Calculations on ordered Zr3In0.5Ga0.5 (Pm-3) with r2SCAN yield a C_abs/V of a small sphere in water (400–700 nm) of 16 μm²/μm³ and a C_abs/V of a small sphere in water (700–1350 nm) of 4.1 μm²/μm³.
With r2SCAN, we obtain for LaNiCuGa2 (P4/nmm) a C_abs/V of a small sphere in water (400–700 nm) of 23 μm²/μm³ and a C_abs/V of a small sphere in water (700–1350 nm) of 5.9 μm²/μm³.
With r2SCAN, we obtain for CaYAgAl (F-43m) a C_abs/V of a small sphere in water (400–700 nm) of 21 μm²/μm³ and a C_abs/V of a small sphere in water (700–1350 nm) of 10 μm²/μm³.
With r2SCAN, we obtain for AlPdBaSi2 (I-4m2) a C_abs/V of a small sphere in water (400–700 nm) of 14 μm²/μm³ and a C_abs/V of a small sphere in water (700–1350 nm) of 6.7 μm²/μm³.
With r2SCAN, we obtain for RuTaAs (P-6m2) a C_abs/V of a small sphere in water (400–700 nm) of 7.2 μm²/μm³ and a C_abs/V of a small sphere in water (700–1350 nm) of 2.8 μm²/μm³.
With r2SCAN, we obtain for ordered LaMg0.5Zn1.5 (P-3m1) a C_abs/V of a small sphere in water (400–700 nm) of 20 μm²/μm³ and a C_abs/V of a small sphere in water (700–1350 nm) of 4.3 μm²/μm³.
With r2SCAN, we obtain for Pd2YSrP2 (P-3m1) a C_abs/V of a small sphere in water (400–700 nm) of 23 μm²/μm³ and a C_abs/V of a small sphere in water (700–1350 nm) of 7.1 μm²/μm³.
Calculations on Al4CoFe3 (P4/mmm) with r2SCAN yield a C_abs/V of a small sphere in water (400–700 nm) of 15 μm²/μm³ and a C_abs/V of a small sphere in water (700–1350 nm) of 3.7 μm²/μm³.
With r2SCAN, we obtain for CoP3 (Im-3) a C_abs/V of a small sphere in water (400–700 nm) of 3.1 μm²/μm³ and a C_abs/V of a small sphere in water (700–1350 nm) of 0.22 μm²/μm³.
With r2SCAN+rVV10, we obtain for Ag3TeSe2 (P21/m) a C_abs/V of a small sphere in water (400–700 nm) of 12 μm²/μm³ and a C_abs/V of a small sphere in water (700–1350 nm) of 15 μm²/μm³.
With r2SCAN, we obtain for Al2Ni3Mg (P4/mmm) a C_abs/V of a small sphere in water (400–700 nm) of 23 μm²/μm³ and a C_abs/V of a small sphere in water (700–1350 nm) of 6.9 μm²/μm³.
Calculations on Zn3RhY4 (P4/mmm) with r2SCAN yield a C_abs/V of a small sphere in water (400–700 nm) of 19 μm²/μm³ and a C_abs/V of a small sphere in water (700–1350 nm) of 7.4 μm²/μm³.